| Compound | Symmetry | System | Theory | Remark | Result |
|---|---|---|---|---|---|
| F₃InTl | I4/mmm | (100)-oriented surface, film 6.5 angstroms in thickness | GGA-PBEsol | - | IP 5.4 eV |
| Ge₅S₄Se₈Sn | - | free-standing 2D crystal | GGA-PBEsol | - | IP 5.7 eV |
| Ge₃MoSiW | Amm2 | - | r²SCAN | - | lattice constant a 4.655 Å; unit cell dimension b 4.660 Å; length of lattice vector c 8.094 Å |
| In₆La₅Sr | Immm | (001)-oriented surface, film 8.3 angstroms in thickness | HSE | doubtful: it includes the strain energy of another functional's geometry | surface energy 0.9 J m-2 |
| FeNiPdPt | I4̄m2 | neutral Pt_Pd, 32-site supercell | r2SCAN+rVV10 | - | DOS near EF (about ±0.4 eV) 0.730 states/eV per atom; near-EF spin polarization -61.30 %; M_tot per cell 39.31 μ_B; maximum site-projected spin moment 3.427 μ_B |
| AlGa₃NP₃ | R3m | neutral V_Ga (next to 1 Ga and 3 N), 32-atom supercell, elemental reference states | r²SCAN | - | formation energy 1.7 eV |
| B-Ta2O5 | C2/c | (001) surface, 13.4 Å film | r²SCAN | doubtful: it includes the strain energy of another functional's geometry | surface energy 1.8 J m-2 |
| CoNi₂Sn₄ | R3̄m | - | SOGGA | - | DOS near EF (about ±0.4 eV) 0.571 states/eV per atom |